Simulation summary

silver palladium telluride (AgPdTe2) [P-3m1, #164] by r2SCAN+rVV10 → E_f -0.19 eV per atom
Ba2MnTcO6 [R3m] by r2SCAN+U → E_f -2.52 eV per atom
rubidium lutetium cadmium fluoride (RbLuCdF6) [P-3, #147] by DFT (PBEsol) → E_f -3.13 eV per atom
cesium vanadium selenide (Cs3VSe4) [I-43m, #217] by r2SCAN meta-GGA → E_f -1.26 eV per atom
tungsten molybdenum boride (WMoB2) [Amm2, #38] by r2SCAN meta-GGA → E_f -0.45 eV per atom
Nb4RhP [P4/mcc] by r2SCAN meta-GGA → E_f -0.51 eV per atom
silver manganese iron selenide (AgMn2FeSe4) [P-42m, #111] by r2SCAN meta-GGA → E_f -0.57 eV per atom
UMo2N6 [Amm2] by r2SCAN meta-GGA → E_f -0.34 eV per atom
scandium nickel germanide (ScNiGe2) [Immm, #71] by r2SCAN meta-GGA → E_f -0.62 eV per atom
PtTeSe [P3m1] by optB86b-vdW → E_f -0.37 eV per atom
half-Heusler ScNiSb [F-43m, #216] by r2SCAN+rVV10 → E_f -0.99 eV per atom
SmPdPb intermetallic [P-62m, #189] by DFT (PBE) → E_f -0.72 eV per atom
disodium dithionate [P21/c, #14] by DFT (PBE) → E_f -1.56 eV per atom; vs experiment: Na2S2O6 (phase not stated): formation enthalpy -399.9 kcal/mol (298 K)
copper manganese oxide (CuMn2O3) [Immm, #71] by r2SCAN meta-GGA → E_f -1.50 eV per atom
sodium calcium orthosilicate [P21/m, #11] by r2SCAN meta-GGA → E_f -2.73 eV per atom
alpha-samarium sesquisulfide by DFT (PBE) → E_f -2.08 eV per atom; vs experiment: Sm2S3 (phase not stated): formation enthalpy -1058 kJ/mol (298.15 K)
alpha-PbO2-type titanium(IV) oxide by r2SCAN meta-GGA → E_f -3.32 eV per atom; vs experiment: TiO2 (phase not stated): formation enthalpy -944.7 kJ/mol (298 K)
LaPt4Cd intermetallic [Cmmm, #65] by r2SCAN meta-GGA → E_f -0.81 eV per atom
K(AsF6)Kr2 [Fm-3m, #225] by r2SCAN meta-GGA → E_f -2.08 eV per atom
lanthanum copper germanide (LaCu2Ge2) [I4/mmm, #139] by DFT (PBE) → E_f -0.56 eV per atom
NaLuSe2 [R-3m] by r2SCAN meta-GGA → E_f -1.93 eV per atom
CsMnBrCl3 [R3, #146] by r2SCAN+U+rVV10 → E_f -1.55 eV per atom
CaS2O6 [R-3m] by HSE06 hybrid DFT → E_f -1.85 eV per atom
calcium gallium tantalum oxide (Ca2GaTaO6) [R-3, #148] by HSE06 hybrid DFT → E_f -2.85 eV per atom